Calculated properties

RPBE + transition-state theory with r2SCAN vibrations predicts that Al_i in Re2Al [#139] (remark: the same calculation in r2SCAN missed its lab check on diffusion in compounds; a lower path may exist) has a base-10 logarithm of the point-defect diffusivity (cm²/s) at 300 °C for migration within the basal plane of -3.5.

RPBE + transition-state theory with r2SCAN vibrations gives V_Si in MoSi2 [#139] (remark: the same calculation in r2SCAN missed its lab check on diffusion in compounds) a base-10 logarithm of the point-defect diffusivity (cm²/s) at 300 °C for migration within the basal plane of -6.7.